{"formula": "C6H10CuN8O6", "sg": "P-1", "xc": "HSE06", "maximum absolute local magnetic moment on Cu (atomic-sphere integration) [μB]": 0.70}
{"formula": "BaInMoF6", "sg": "P-3", "xc": "HSE06", "maximum absolute local magnetic moment on Mo (atomic-sphere integration) [μB]": 1.74}
{"formula": "BaCaCuS3", "sg": "C2/m", "xc": "HSE06", "maximum absolute local magnetic moment on Cu (atomic-sphere integration) [μB]": 0.42, "maximum absolute local magnetic moment on S (atomic-sphere integration) [μB]": 0.16}
{"formula": "Sr3CaIrO6", "sg": "R-3c", "xc": "HSE06", "maximum absolute local magnetic moment on Ir (atomic-sphere integration) [μB]": 0.51}